## NiTe in R3m, #160, (112̄0) face, 15.5-Å-thick slab
DFT (r2SCAN) results
electron work function: 4.7 eV

## Ag₂AuPt in Pmm2, #25, (110) face, 6.9-Å-thick slab
DFT (r2SCAN) results
remark: doubtful: the k-mesh, or the interpolation on it, may be too coarse
electron work function: 4.9 eV

## Hf₂O, (001)-oriented film, thickness ~8 Å, Ti replacing the outermost Hf atoms
DFT (r2SCAN) results
electron work function: 3.4 eV

## CrRu₃ in P6̄m2, #187, (112̄0) face, 5.3-Å-thick slab
DFT (PBEsol) results
electron work function: 4.6 eV